Simulation summary

Task: estimate the HISS result for C on O's site next to La on Hf's site in monoclinic HfO2 (space group P21/c) (on the O site with 3 Hf neighbours at a mean 2.08 Å, net spin 1 μB at charge +2 and 2 μB at charge +1, in a metastable form at charge +1) (remark: it has rearranged away from the named sites; one charge is never the lowest (negative U); this method missed its lab check).
Answer: transition level above valence band (+2/+1) 4.65 eV and transition level below conduction band (+2/+1) 1.92 eV